First-principles data

When rhombohedral Ta2GaC [No. 160] is calculated with GAM, the ΔH_f is -0.36 eV/atom.
When tetragonal PtNi2Ga [No. 119] is calculated with PBEsol+SOC, the near-Fermi-level density of states (DOS, window half-width ≈ 0.2 eV) is 1.210 states/eV per atom and the highest spin moment of any atom is 0.037 Bohr magnetons.